freestanding Hf0.5Zr0.5O2 membrane with (010) faces and 6 cation layers, derived from the polar oIII polymorph (Pca2_1), polarization along the c axis, alternating Hf/Zr layers, coverage of 2 NH3 per 27 Å² on each surface; r2SCAN+rVV10 (remark: not checked against measurements); avg. M–NH3 bond length (surface NH3, bound to 1 cation) 2.35 Å; average q_Bader of surface NH3 bound to 1 cation 0.03 e; average bond length d_avg of surface O coordinated to 2 metal atoms 2.05 Å; mean net Bader charge of surface O coordinated to 2 metal atoms -1.30 e; average bond length d_avg of surface O coordinated to 4 metal atoms 2.21 Å; mean net Bader charge of surface O coordinated to 4 metal atoms -1.35 e
freestanding ZrO2 membrane with (010) faces and 6 cation layers, derived from the polar oIII polymorph (Pca2_1), c-axis polarization, 1 NH3 added to each side of the slab, in-plane cell area 27 Å²; r2SCAN+rVV10 (remark: not checked against measurements); avg. M–NH3 bond length (surface NH3, bound to 1 cation) 2.35 Å; average q_Bader of surface NH3 bound to 1 cation 0.06 e; average bond length d_avg of surface O coordinated to 2 metal atoms 2.01 Å; mean net Bader charge of surface O coordinated to 2 metal atoms -1.27 e; average bond length d_avg of surface O coordinated to 4 metal atoms 2.23 Å; mean net Bader charge of surface O coordinated to 4 metal atoms -1.37 e